Task: estimate the PBEsol on r2SCAN+rVV10 geometries result for a free-standing (001) film of 8 cation layers cut from polar orthorhombic (Pca21) HfO2 (polar axis c, 1×2 cell, with 1 × (O²⁻ added on the positive face and O²⁻ taken off on the negative face) per 52 Å² cell) (remark: not checked against measurements; rough, as the bare film leaves this phase).
Answer: reaction energy per pair of charges placed on the surfaces, relative to the clean slab (negative if favourable) 3.466 eV